{"compound": "PdAl₂", "space_group": "Fm3̄m, cubic", "system": "(110) facet, slab thickness = 6.2 Å", "method": "DFT (PBEsol)", "surface energy [J/m2]": 1.5}